{"compound": "SrHgSe2", "space_group": "#26", "method": "r²SCAN+rVV10", "calculated density [g/cm³]": 6.56, "decomposition energy (negative if stable) [meV per atom]": 15, "atomisation energy per atom [eV atom⁻¹]": 3.33}
{"compound": "RbSnBi", "space_group": "#186", "system": "non-spin-polarized", "method": "DFT-PBE", "calculated density [g/cm³]": 5.38, "atomisation energy per atom [eV atom⁻¹]": 2.43}
{"compound": "wolframite-type indium niobate", "method": "DFT-r2SCAN", "calculated density [g/cm³]": 6.22, "decomposition energy (negative if stable) [meV per atom]": -54, "atomisation energy per atom [eV atom⁻¹]": 5.88}
{"compound": "nickel chromite (NiCr2O4)", "space_group": "#12", "method": "DFT-r2SCAN", "calculated density [g/cm³]": 5.29, "decomposition energy (negative if stable) [meV per atom]": 27, "atomisation energy per atom [eV atom⁻¹]": 5.33, "expt.": "NiCr2O4 (spinel, Fd-3m): density = 5.27 g/cm³"}
{"compound": "YCu2As2", "space_group": "#129", "method": "DFT-r2SCAN", "calculated density [g/cm³]": 6.97, "decomposition energy (negative if stable) [meV per atom]": 171, "atomisation energy per atom [eV atom⁻¹]": 4.11, "density of states at the Fermi level [per eV per atom]": 0.18}
{"compound": "RhIrCu2Zn4", "space_group": "P4/mmm", "method": "DFT-r2SCAN", "calculated density [g/cm³]": 10.92, "decomposition energy (negative if stable) [meV per atom]": -15, "atomisation energy per atom [eV atom⁻¹]": 3.55, "density of states at the Fermi level [per eV per atom]": 0.27}
{"compound": "Li7GaSi2", "space_group": "#166", "method": "DFT-r2SCAN", "calculated density [g/cm³]": 1.98, "decomposition energy (negative if stable) [meV per atom]": 1, "atomisation energy per atom [eV atom⁻¹]": 2.62, "density of states at the Fermi level [per eV per atom]": 0.15}
{"compound": "LaCuBiSb", "space_group": "#129", "method": "DFT-r2SCAN", "calculated density [g/cm³]": 8.52, "decomposition energy (negative if stable) [meV per atom]": 82, "atomisation energy per atom [eV atom⁻¹]": 3.85, "density of states at the Fermi level [per eV per atom]": 0.38}
{"compound": "Hf4OsCu3", "space_group": "#141", "method": "DFT-PBE", "calculated density [g/cm³]": 13.23, "decomposition energy (negative if stable) [meV per atom]": 26, "atomisation energy per atom [eV atom⁻¹]": 5.85, "density of states at the Fermi level [per eV per atom]": 0.84}
{"compound": "Ca2Fe3O8", "space_group": "P1", "method": "r²SCAN+U", "calculated density [g/cm³]": 4.05, "decomposition energy (negative if stable) [meV per atom]": 59}
{"compound": "Cu2Mn2GeTe4", "space_group": "#42", "method": "DFT-r2SCAN", "calculated density [g/cm³]": 5.52, "decomposition energy (negative if stable) [meV per atom]": 131, "atomisation energy per atom [eV atom⁻¹]": 3.21}
{"compound": "ReMnGe3", "space_group": "#116", "method": "DFT-r2SCAN", "calculated density [g/cm³]": 9.86, "decomposition energy (negative if stable) [meV per atom]": 107, "atomisation energy per atom [eV atom⁻¹]": 4.44, "density of states at the Fermi level [per eV per atom]": 0.21}